Simulation summary

borosilicate glass with four B to 15 Si (modelled as Si30B8O72), one NH3 molecule, at one cell's bottleneck, in a ring of 7 Si and 7 O atoms, centred 1.27 Å from the nearest atom of the undisturbed glass, closest contact H to O 1.86 Å, at the transition state by r²SCAN+rVV10 (remark: the glass is a bond-switching model; a lower path may be missing) => molecular Bader charge 0.04 e, largest bond distance within the molecule 1.024 Å, max. glass-atom displacement 1.37 Å, ΔE_strain of the amorphous host 2.75 eV